Computed values

- cubic silver tetracyanoborate (space group P-43m), at 3 GPa: vdW-DF-cx volume per atom 18 A^3/atom
- Cd2Hg3S2Te3 (space group Imm2), at 1.5 GPa: PET-OMat-S (machine-learned potential) volume per atom 25 A^3/atom
- Ba2Os2O7 (space group Fd-3m): GGA-PBEsol electronic DOS in a window of about ±0.4 eV centered on the Fermi energy 0.706 states/eV per atom
- Au2AgPd2Zn2 (space group C2/m): PET-OMat-S (machine-learned potential) E_f -0.3 eV per atom
- rhombohedral NaCdF3 (space group R3c), +2% uniaxial strain along [11-20]: TASK strong-absorption edge at α = 10 × 10⁴ cm⁻¹ 7.383 eV, power reflection coefficient at 589 nm 2.025 %, refractive index at 589 nm 1.332, imaginary part of the refractive index at 589 nm 0.000, refractive index at 193 nm 1.452, imaginary part of the refractive index at 193 nm 0.001
- SrPt2GaAl (space group I-4m2): HSE06 calculated band gap 0.0 eV
- MgZrPt4Ga2 (space group Amm2): r²SCAN mass per unit volume 13.04 g/cm3, avg. NN distance rNN 2.612 angstrom, lattice parameter a 7.187 angstrom, b lattice parameter 3.412 angstrom, c-axis length 10.75 angstrom, mean bond length between the Zr site and its 13 nearest neighbours 2.971 angstrom
- tetragonal Fe6CoPd2Ni3 (space group P4mm): PET-OMat-S (machine-learned potential) elastic stiffness constant C44 110.3 GPa, ν (Hill average) 0.293, longitudinal sound velocity vl (polycrystalline) 5.250 km/s, polycrystalline transverse sound velocity 2.841 km/s, elastic Debye temperature θD 412.0 K
- cubic ordered Sr0.75Ca0.25Se (space group Pm-3m), +2.25% shear strain between [110] and [001]: HSE06@PBE calculated band gap 3.0 eV
- orthorhombic ordered YCo2Si0.5Ge0.5 (space group Amm2), spins alternating (010) planes: HSE06 net spin moment 0.0 Bohr magnetons per atom
- orthorhombic Ba2Pd3Bi3 (space group Immm): PET-OMat-S (machine-learned potential) E_f -0.6 eV per atom
- BeAs2 (space group C2/c): TPSSh calculated lowest direct band-gap energy E_dir 0.991 eV